Simulation summary

CuNi3O4 (Fmmm) / r2SCAN-L (remark: doubtful: it includes the strain energy of another functional's geometry) / mixing energy relative to CuO and NiO in the P42/mmc structure: -0.248 meV per atom